Simulation summary

- Ga2Al5As5Bi2 (space group R3m): PET-OMat-S (machine-learned potential) B0 54 GPa
- Pb2La2S3OCl2 (space group Pm): HSE06 (remark: doubtful: the cell and its end members may not have kept one structure) energy of mixing ΔE_mix (reference states: LaPbO2Cl and LaPbS2Cl, both in space group P21/m) 14.04 meV atom⁻¹
- SnRh2Y (space group I4/mmm): HSE06 Debye temperature derived from elastic moduli 329.0 K
- AlIn2PSb2 (space group P3m1): r²SCAN volume 29.9 Å³ per atom
- Mg2CdS2Se (space group Imm2): vdW-DF3-opt2 calculated bandgap 1.83 eV
- ordered Mg0.4Zn0.6Se0.8Te0.2 (space group Imm2), at 4 GPa: PBEsol calculated bandgap 1.39 eV
- RhPtCu2Te8 (space group C2/m): r2SCAN+D3(BJ)-ATM electronic density of states near the Fermi level (within about 0.4 eV) 0.403 states/eV per atom
- SnCuAg2 (space group P4/mmm), on the lattice of Pd2CuSn: r²SCAN electronic density of states near the Fermi level (within about 0.2 eV) 0.252 states/eV per atom, mean Fermi velocity ⟨vF⟩ 12.16 10⁵ m/s, Drude plasma energy ħω_p averaged over directions 8.446 eV, intraband plasma frequency ωp (E ∥ ab) 8.356 eV, Drude plasma frequency for light polarized along c 8.622 eV, ⟨ρλ⟩ (orientational average) 8.969 10⁻¹⁶ Ω m²
- ordered Mg0.25Cd0.75Te (space group Pmm2), +2.4% shear strain between [001] and [010]: PBEsol E(ε) − E(0) 1.134 meV atom⁻¹, tangential stress 0.447 GPa
- SrHfV2O8 (space group C2/m): PBEsol (remark: without LO-TO splitting) highest Γ-point phonon frequency 961 cm-1
- KMg2Cd2P3 (space group R-3m): SCAN+rVV10 volume 23.3 Å³ per atom
- Be2CdZn3Te6 (space group P3m1): PET-OMat-S (machine-learned potential) volume 28.3 Å³ per atom